{"formula": "orthorhombic InAgPtPd", "sg": "Pmmm", "xc": "DFT (r2SCAN)", "G-modulus [GPa]": 56.0, "Young's modulus E [GPa]": 150, "Poisson's ratio ν": 0.34, "ρ_calc [g/cc]": 13.1, "bulk modulus −V(∂P/∂V) [GPa]": 154, "A^U": 0.49}
{"formula": "triclinic ordered Rb3.5Na0.5ZnO3", "sg": "P-1", "xc": "DFT (r2SCAN)", "theoretical smallest direct band-gap energy Eg,dir [eV]": 2.15}
{"formula": "tetragonal Mn4Ho8Ba5O21", "sg": "I4/m", "xc": "r²SCAN+U", "Curie–Weiss temperature excluding 4f moments [K]": -24}
{"formula": "rhombohedral Sn5Mg9", "sg": "R-3", "xc": "DFT (r2SCAN)", "Sn 5s orbital occupancy per atom": 1.7, "occupied Sn 5s band center relative to the Fermi level [eV]": -7.64, "Sn 5p orbital occupancy per atom": 4.3, "occupied Sn 5p band center relative to the Fermi level [eV]": -2.51}
{"formula": "cubic Rh3CaC", "sg": "Pm-3m", "xc": "DFT (r2SCAN)", "formation enthalpy [eV atom⁻¹]": -0.29}
{"formula": "orthorhombic Au2Pt2La7", "sg": "Imm2", "xc": "DFT (r2SCAN)", "Drude plasma energy ħΩ_p [eV]": 1.89, "Fermi velocity vF (rms) [×10⁵ m/s]": 2.09, "ρ0λ product [×10⁻¹⁶ Ω m²]": 31.0, "ħω_p,min [eV]": 1.60, "highest plasma frequency ωp in any direction [eV]": 2.29, "resistivity–mean free path product along the best axis [×10⁻¹⁶ Ω m²]": 21.8}
{"formula": "Sr4TlSn3", "sg": "Pmm2", "xc": "DFT (r2SCAN)", "electric field gradient (EFG) Vzz at thallium nuclei [×10²¹ V/m²]": 9.95, "η of the EFG at Tl": 0.12}
{"formula": "tetragonal BiAu2Sr5", "sg": "I4/mcm", "xc": "DFT (r2SCAN)", "net magnetic moment μ [μB per atom]": 0.05}